{"formula": "B2MgRh2", "sg": "I4/mmm", "case": "in the MgCo2B2 lattice", "xc": "r2SCAN meta-GGA", "average nearest-neighbour interatomic distance [Å]": 2.030, "average Rh-site bond length (4 nearest neighbors) [Å]": 2.090}
{"formula": "AsGa2In3N4", "sg": "R3m", "case": "uniaxially strained by +2.25% along [0001], zero transverse strain", "xc": "DFT (PBEsol)", "remark": "without LO-TO splitting", "highest Γ-point phonon frequency [1/cm]": 616}
{"formula": "Br3SbSr3", "sg": "Pm-3m", "xc": "SG4", "remark": "without LO-TO splitting", "highest Γ-point phonon frequency [1/cm]": 163}
{"formula": "Hf2Rh3Sc", "sg": "P4/mmm", "xc": "TM", "DOS within ~0.2 eV of EF [states/eV per atom]": 0.738}
{"formula": "Br6Pb2Sn", "sg": "R-3m", "case": "pressure: 1 GPa", "xc": "r²SCAN+rVV10", "ΔV/V0 [%]": -4.908}
{"formula": "Br4CsGeRb", "sg": "I4mm", "case": "(110)-plane biaxial strain: +2%", "xc": "r2SCAN meta-GGA", "strain along the (110) plane normal [%]": -1.438}
{"formula": "AsGaIn2P2", "sg": "I-4m2", "case": "+3% (001) biaxial strain, out-of-plane dimension fixed", "xc": "GFN1-xTB (tight binding)", "ΔE vs. the undeformed cell [meV atom⁻¹]": 18.68, "average in-plane stress (σxx + σyy)/2 (tensile > 0) [GPa]": 3.691}
{"formula": "HfMoSi", "sg": "Fmmm", "xc": "PBEsol+DMFT", "maximum dynamically screened moment of a d shell in the paramagnetic state [μ_B]": 0.122, "maximum instantaneous local moment of a d shell [μ_B]": 1.777, "quasiparticle mass renormalization": 1.081}